First-principles data

1. GaAl4As4Sb in R3m, biaxially strained by -2.4% in the (0001) plane, cell otherwise fixed: GFN1-xTB (tight binding) strain energy 12.83 meV atom⁻¹, average in-plane stress (tensile positive) -4.080 GPa
2. HfZrTiN3 in P3m1, [11-20] axis strained uniaxially by +0.8%: PET-OMat-S (machine-learned potential) strain energy 0.733 meV atom⁻¹, σ (uniaxial, tension positive) 2.603 GPa
3. SiO2 in Ima2, under biaxial strain of -3.6% in the (001) plane: non-SCC DFTB (tight binding) strain energy 17.09 meV atom⁻¹, average in-plane stress (tensile positive) -4.526 GPa
4. FeCo3Ni in Cm, under biaxial strain of -2.25% in the (001) plane: EAM (force field) strain energy 7.476 meV atom⁻¹, average in-plane stress (tensile positive) -5.118 GPa
5. CoNi4Si10 in R-3m, +2% uniaxial strain along [0001]: MACE-MPA-0 (machine-learned potential) strain energy 2.767 meV atom⁻¹, σ (uniaxial, tension positive) 3.237 GPa
6. Cs2Al2SO3 in R-3m, biaxially strained by +1.5% in the (0001) plane, cell otherwise fixed: MACE-MPA-0 (machine-learned potential) strain energy 5.574 meV atom⁻¹, average in-plane stress (tensile positive) 2.763 GPa
7. CsCl-type PdAl, under biaxial strain of -1% in the (110) plane: MACE-MPA-0 (machine-learned potential) strain energy 2.223 meV atom⁻¹, average in-plane stress (tensile positive) -2.540 GPa
8. BaSrTi2O6 in P4/mmm, uniaxial ε_[100] = +2.4%, ε_⊥ = 0: PET-OMAD-S (machine-learned potential) strain energy 6.792 meV atom⁻¹, σ (uniaxial, tension positive) 7.277 GPa
9. GaAlN2 in P3m1, -1% biaxial strain in the (0001) plane: PET-OMAD-S (machine-learned potential) strain energy 2.969 meV atom⁻¹, average in-plane stress (tensile positive) -4.402 GPa
10. ZrSnPtSe6 in R3, +1.6% biaxial strain in the (0001) plane: rev-vdW-DF2 strain energy 3.517 meV atom⁻¹, average in-plane stress (tensile positive) 1.420 GPa
11. rock salt NbC in Fm-3m, under biaxial strain of +0.8% in the (001) plane: MEAM (force field) strain energy 2.676 meV atom⁻¹, average in-plane stress (tensile positive) 4.446 GPa
12. cubic ReO3 in Pm-3m, under biaxial strain of +1.5% in the (110) plane: PET-OMat-S (machine-learned potential) strain energy 7.726 meV atom⁻¹, average in-plane stress (tensile positive) 5.953 GPa
13. Ti2Sn2S7Se, sheet, +1.6% uniaxial strain along a shortest lattice vector: PET-MAD-S 1.6 (machine-learned potential) strain energy 1.963 meV atom⁻¹, uniaxial stress as force per unit width (positive for tension) 1.045 N/m
14. SrFeNO2 in P4/mmm, under biaxial strain of -2% in the (001) plane: SevenNet-0 (machine-learned potential) strain energy 5.999 meV atom⁻¹, average in-plane stress (tensile positive) -4.243 GPa
15. Li5Cl4Br in Immm, +2.4% biaxial strain in the (010) plane, other dimensions held: PBEsol strain energy 3.979 meV atom⁻¹, average in-plane stress (tensile positive) 1.653 GPa
16. Pb4Zr2Sb2O13 in Imm2, uniaxial ε_[100] = -3.6%, ε_⊥ = 0: PBEsol strain energy 16.31 meV atom⁻¹, σ (uniaxial, tension positive) -9.954 GPa
17. half-Heusler ZrCoBi, [001] axis strained uniaxially by -1.5%: r2SCAN strain energy 3.434 meV atom⁻¹, σ (uniaxial, tension positive) -3.700 GPa
18. Mo5Ge3 in I4/mcm, under biaxial strain of +1.6% in the (001) plane: revPBE (remark: doubtful: it includes the strain energy of another functional's geometry) strain energy 6.430 meV atom⁻¹
19. Y2InGaO6 in P-6m2, [1-100] axis strained uniaxially by -1%: PET-OMat-S+D3(BJ) (machine-learned potential) strain energy 0.615 meV atom⁻¹, σ (uniaxial, tension positive) -1.502 GPa
20. wurtzite BeO, [11-20] axis strained uniaxially by +2%: PBEsol strain energy 3.083 meV atom⁻¹, σ (uniaxial, tension positive) 7.371 GPa
21. Ag2CuSn in Pmm2, biaxially strained by +2% in the (001) plane, cell otherwise fixed: LDA strain energy 10.86 meV atom⁻¹, average in-plane stress (tensile positive) 5.009 GPa
22. PtPdNi2Si4 in Pm, +1.6% biaxial strain in the (010) plane: MACE-MPA-0 (machine-learned potential) strain energy 3.529 meV atom⁻¹, average in-plane stress (tensile positive) 2.641 GPa
23. InAlN2 in P3m1, [0001] axis strained uniaxially by -1%: LDA strain energy 1.180 meV atom⁻¹, σ (uniaxial, tension positive) -2.985 GPa
24. TaMo in Pm-3m, +1.5% biaxial strain in the (111) plane, other dimensions held: EAM (force field) strain energy 11.50 meV atom⁻¹, average in-plane stress (tensile positive) 7.094 GPa